Computed values

LiBiCl4 (space group C2/m), sheet, 1 layer
functional: PBE+D3(BJ)
electron affinity: 4.55 eV

ordered In0.5Ga0.5S, 2D form
functional: DFT-LDA
remark: doubtful
electron affinity: 4.30 eV

(0001)-oriented corundum-type indium oxide surface, 14.6 Å film
functional: GGA-PBE
electron affinity: 5.35 eV
measured: In2O3 (Ia-3): electron affinity = 4.5 eV

(10-10)-oriented ordered Mg0.5Zn0.5O surface (space group R-3m), 5.3 Å film
functional: RPBE+D3
electron affinity: 3.58 eV